Simulation summary

| compound | case | functional | remark | result |
|---|---|---|---|---|
| the aqueous equilibrium [Ru(C6H6O7)(H2O)4]⁺ ⇌ [Ru(C6H5O7)(H2O)3] + H2O + H⁺ | ligand, in any protonation state: citrate | ωB97M-V/C-PCM//B3LYP-D4 with no outer waters and a literature proton hydration energy | the same calculation in ωB97M-V/SMD missed its lab check | acid dissociation exponent at 25 °C -5.8 |
| reaction [Ni(C<sub>6</sub>H<sub>5</sub>N<sub>3</sub>)(H<sub>2</sub>O)<sub>5</sub>]²⁺ ⇌ [Ni(C<sub>6</sub>H<sub>4</sub>N<sub>3</sub>)(H<sub>2</sub>O)<sub>5</sub>]⁺ + H⁺ in aqueous solution | ligand, in any protonation state: benzotriazole | LC-ωPBE-D3(BJ)/SMD//B3LYP-D4 with no outer waters and a literature proton hydration energy | the same calculation in ωB97M-V/SMD missed its lab check; the method's mean absolute error on like measurements is 4.1 log units | acid dissociation exponent at 25 °C 8.4 |
| aqueous-phase conversion of [Pt(OH)<sub>5</sub>(H<sub>2</sub>O)]⁻ to [Pt(OH)<sub>6</sub>]²⁻ with release of H⁺ | - | PBE0-D3(BJ)/SMD//B3LYP-D4 with 12 explicit outer waters | the same calculation in ωB97M-V/SMD missed its lab check; the method's mean absolute error on like measurements is 2.2 log units | acid dissociation exponent at 25 °C 6.4 |
| the aqueous equilibrium [MoO2(H2PO4)2(H2O)2] ⇌ [MoO2(H2PO4)2(OH)(H2O)]⁻ + H⁺ | ligand, in any protonation state: phosphate | ωB97M-V/SMD//B3LYP-D4 with 12 explicit outer waters | this method missed its lab check; the method's mean absolute error on like measurements is 1.6 log units | acid dissociation exponent at 25 °C -0.2; Δ<sub>r</sub>G⦵(25 °C) -1.1 kJ/mol |
| reaction [Al(C<sub>2</sub>HO<sub>4</sub>)(H<sub>2</sub>O)<sub>4</sub>]²⁺ ⇌ [Al(C<sub>2</sub>O<sub>4</sub>)(H<sub>2</sub>O)<sub>4</sub>]⁺ + H⁺ in aqueous solution | ligand, in any protonation state: oxalate | ωB97M-V/C-PCM//B3LYP-D4 with no outer waters and a literature proton hydration energy | the same calculation in ωB97M-V/SMD missed its lab check | acid dissociation exponent at 25 °C -11.3 |
| dissociation C<sub>4</sub>H<sub>6</sub>O<sub>4</sub> ⇌ C<sub>4</sub>H<sub>5</sub>O<sub>4</sub>⁻ + H⁺ in water | ligand, in any protonation state: succinate | DLPNO-CCSD(T)/CBS//B3LYP-D4 plus ωB97M-V/SMD solvation with no outer waters and a literature proton hydration energy | the same calculation in ωB97M-V/SMD missed its lab check; the method's mean absolute error on like measurements is 3.2 log units | acid dissociation exponent at 25 °C 8.1 |
| aqueous deprotonation reaction [RuO<sub>2</sub>(OH)(H<sub>2</sub>O)<sub>2</sub>]⁺ → [RuO(OH)<sub>4</sub>] + H⁺ | - | ωB97M-V/SMD//B3LYP-D4 with no outer waters and a literature proton hydration energy | this method missed its lab check; the method's mean absolute error on like measurements is 4.1 log units; a closed shell was kept, though an open one is lower | acid dissociation exponent at 25 °C -11.4; Δ<sub>r</sub>G⦵(25 °C) -65.2 kJ/mol |
| the aqueous equilibrium [As(OH)3] ⇌ [AsO(OH)2]⁻ + H⁺ | - | PBE0-D3(BJ)/SMD//B3LYP-D4 with 12 explicit outer waters | the same calculation in ωB97M-V/SMD missed its lab check; the method's mean absolute error on like measurements is 2.2 log units; a structure keeps a stray imaginary mode | acid dissociation exponent at 25 °C 7.9 |